DFT results

Within r2SCAN+rVV10, a freestanding (111)-oriented Hf₀.₅Zr₀.₅O₂ thin film 5 cation layers thick, cut from the ferroelectric orthorhombic Pca2_1 phase (spontaneous polarization along c, Hf and Zr on alternating atomic planes, positive surface decorated with Cl⁻ and negative surface with H⁺, each at 1 per 45 Å²) (remark: not checked against measurements) is found to have a surface stress component parallel to the 7.14 Å lattice vector (positive = tensile) of 4.79 N/m, an in-plane surface stress normal to the 7.14 Å lattice vector (positive = tensile) of 2.70 N/m and a magnitude of the surface shear stress along the 7.14 Å cell edge of 0.03 N/m.